At the LDA on r²SCAN+rVV10 geometries level, an unsupported w-AlN(10-10) film (P6_3mc, 6 cation layers) (3×2 cell with bare faces: 1 Lu substituted for Al, 92 Å² cell, dopants in the central layers) (remark: not checked against measurements) shows a solution energy (taking up rock-salt LuN and giving off wurtzite AlN) of 1.598 eV per Lu and an absolute value of the change in the vacuum potential jump on dopant incorporation of 0.06 eV.